Task: estimate the PBEsol ΔSCF on r2SCAN+rVV10 geometries result for a surface Co atom (bonded to 9 Co, and to C of the adsorbate; 0.1 Å above the adsorbate-free surface's top heavy atom; one of 3 alike) beside reacted SiMe3(NHSiMe3) (split into C5H16NSi2 (on Co) and CH3 (on Co)) on bare Co(0001) (coverage 0.68 per nm²) (remark: its lab check passed, but had no case like this; other products may be lower; about the mean of a spin-split line).
Answer: Co 2p3/2 chemical shift referenced to the substrate's own Co 2p3/2 line -0.14 eV